Formula & Space group & System & Functional & Remark & Result \\
\hline
hexagonal La2O3 & P-3m1 & O vacancy, 2d (1/3, 2/3, z) with z = 0.65 & r2SCAN with HSE06 band edges & further charges may be stable & (+1/+2) CTL above the VBM 3.73 eV; (+1/+2) CTL below the CBM 1.56 eV; (0/+1) CTL above the VBM 4.47 eV; (0/+1) CTL below the CBM 0.82 eV \\
Sr2MgSb2 & Cmc21 & native Mg interstitial & HSE06 hybrid DFT & further charges may be stable & (+1/+2) CTL above the VBM 1.28 eV; (+1/+2) CTL below the CBM 0.08 eV; (0/+1) CTL above the VBM 1.34 eV; (0/+1) CTL below the CBM 0.02 eV \\
Sr2Ge3O8 & C2/m & H interstitial defect & r2SCAN with HSE06 band edges & - & (-1/+1) CTL above the VBM 3.80 eV; (-1/+1) CTL below the CBM 0.87 eV \\
Mg2CdSeS2 & Cmc21 & Al on Mg's site & DD-RSH-CAM & further charges may be stable & (-1/+1) CTL above the VBM 4.17 eV; (-1/+1) CTL below the CBM 0.11 eV \\
BiSe2 & C2/m & substitutional Br impurity at the Se site, 4i position, fractional coordinates 0.35, 0, 0.39 & r2SCAN+rVV10 with HSE06 band edges & - & (0/+1) CTL above the VBM 1.03 eV; (0/+1) CTL below the CBM 0.00 eV \\
wurtzite GaSb & P63mc & interstitial H & HSE06 hybrid DFT & - & (-1/+1) CTL above the VBM 0.30 eV; (-1/+1) CTL below the CBM 0.44 eV \\
Sr9Cu2Zn4O14 & C2/m & substitutional Li impurity at the Sr site, 4i position, fractional coordinates 0.19, 0, 0.07 & r2SCAN with HSE06 band edges & further charges may be stable & (-1/0) CTL above the VBM 1.14 eV; (-1/0) CTL below the CBM 2.50 eV \\
Li3NbO4 & I-43m & Nb-on-Li antisite & DD-RSH-CAM & - & (-2/-1) CTL above the VBM 6.01 eV; (-2/-1) CTL below the CBM 1.36 eV; (-3/-2) CTL above the VBM 6.10 eV; (-3/-2) CTL below the CBM 1.27 eV; (-4/-3) CTL above the VBM 6.42 eV; (-4/-3) CTL below the CBM 0.95 eV \\
monoclinic AlNbO4 & C2/m & Mg on Al's site & DD-RSH-CAM & further charges may be stable & (-1/0) CTL above the VBM 2.57 eV; (-1/0) CTL below the CBM 3.66 eV \\
Ge4SeS3 & P-1 & Ge vacancy, 2i position, fractional coordinates 0.24, 0.86, 0.37 & r2SCAN+rVV10 with HSE06 band edges & - & (-1/0) CTL above the VBM 0.09 eV; (-1/0) CTL below the CBM 1.54 eV; (-2/-1) CTL above the VBM 0.17 eV; (-2/-1) CTL below the CBM 1.46 eV \\
Hg2Ge2AsP3 & C2 & Hg vacancy & r2SCAN with HSE06 band edges & further charges may be stable & (-1/0) CTL above the VBM 0.01 eV; (-1/0) CTL below the CBM 0.48 eV; (-2/-1) CTL above the VBM 0.03 eV; (-2/-1) CTL below the CBM 0.46 eV \\
Ba3Al2F12 & Pnnm & F vacancy, on the 4g position, fractional coordinates 0.04, 0.86, 0 & r2SCAN with HSE06 band edges & - & (0/+1) CTL above the VBM 7.13 eV; (0/+1) CTL below the CBM 2.09 eV; (-1/0) CTL above the VBM 8.48 eV; (-1/0) CTL below the CBM 0.73 eV \\
MgCdSi2P4 & I-4 & Al on Si's site, site 2d at 0 0.5 0.75 & r2SCAN with HSE06 band edges & further charges may be stable & (-1/+1) CTL above the VBM 0.29 eV; (-1/+1) CTL below the CBM 1.82 eV \\
SrGa2O4 & P21/c & interstitial Ga & HSE06 hybrid DFT & - & (+1/+3) CTL above the VBM 3.01 eV; (+1/+3) CTL below the CBM 1.92 eV \\
Ir3Si5 & P21/c & substitutional Al impurity at the Si site, 4e site (0.14, 0.11, 0.89) & r2SCAN with HSE06 band edges & - & (-1/0) CTL above the VBM 0.01 eV; (-1/0) CTL below the CBM 1.49 eV \\
Bi25GaO39 & P1 & H interstitial defect & r2SCAN with HSE06 band edges & - & (-1/+1) CTL above the VBM 2.68 eV; (-1/+1) CTL below the CBM 0.74 eV \\